Calculated properties

An ordered alloy with Zr substituting for 1 of 16 Ru atoms in Ru [P6₃/mmc] (Ru₁₅Zr (P6̄m2), uncharged cell, stretched in the [0001] direction with all other strains free to relax) was studied in r2SCAN meta-GGA (remark: run without spin, though a magnetic state lies lower at the highest stress), where its d(Ru–Ru) (most elongated Ru–Ru bond, tensile strain ε = 10%) equals 2.919 Å, its d(Ru–Ru) (most elongated Ru–Ru bond, tensile strain ε = 11.2%) equals 2.992 Å, its d(Ru–Ru) (most elongated Ru–Ru bond, tensile strain ε = 12.5%) equals 3.053 Å and its d(Ru–Ru) (most elongated Ru–Ru bond, tensile strain ε = 15%) equals 3.153 Å.